{"formula": "Ra3SrCa2Se3Te3", "sg": "Cm, No. 8", "xc": "N12", "remark": "doubtful: it includes the strain energy of another functional's geometry", "energy of mixing from RaSrSeTe and RaCaSeTe in the R3m structure [meV/atom]": 3.644}